Calculated properties

a Ga DB (As_2O back-bonded) near Al2O3/GaAs(001) with Ga termination (0.8 Å into the GaAs from interface 1, the upper cation-terminated (001) face of GaAs against Al2O3, total charge +1, reaction: Ga-H + H in a bond of the channel → bare Ga + H2) was studied in HISS (remark: one path at one site in one model; the bonds that change differ from those named; not checked against measurements), where its energy of the transition state measured from the separated neutral dangling bond, H2 gas molecule and hole at the top of the GaAs valence band equals 0.23 eV and its FS energy vs. bare neutral DB, H2(g) and a hole at the GaAs VB edge equals -1.03 eV.